Calculated properties

| compound | space group | case | functional | remark | result |
|---|---|---|---|---|---|
| BaVNiAs2 | I-4m2 | spins parallel | SOGGA | - | magnetic moment per atom 0.20 μ_B/atom |
| Cs2NaFeBr6 | Fm-3m | - | DFT (PBEsol) | not the ground state | a 10.82 Å; D_calc 4.321 g/cm3; average nearest-neighbor distance 2.826 Å |